Simulation summary

Task: estimate the harmonic transition-state theory on RPBE//rev-vdW-DF2 result for the reaction Ru(acac)2(CO)2* → Ru(CH3C(O)CHC(CH2)O)(acac)(CO)2* + H* on Ru(10-15) precovered with 10.6 B per nm² (1.69 nm² cell, acac: acetylacetonate) (remark: the surface itself rearranges; the search may have missed a lower arrangement of the layer; may be too fast, as any rise to the separated fragments isn't counted).
Answer: log10 of the forward rate constant in s⁻¹ (200 °C) 7.1, log10 of the forward rate constant in s⁻¹ (300 °C) 8.1 and log10 of the forward rate constant in s⁻¹ (400 °C) 8.8

Task: estimate the harmonic transition-state theory on optB88-vdW//rev-vdW-DF2 result for the dissociation step *Rh(CH3)(PF3)2 → *Rh(PF3)2 + *CH3 on the (100) facet of Rh (remark: the same calculation in rev-vdW-DF2 missed its lab check on barriers; a bond is so stretched that an adsorbate may be little more than its pieces; the barrier may be far too high, as the path may not begin at the reactant's lowest pose).
Answer: log10 of the forward rate constant in s⁻¹ (200 °C) 9.5, log10 of the forward rate constant in s⁻¹ (300 °C) 10.1 and log10 of the forward rate constant in s⁻¹ (400 °C) 10.5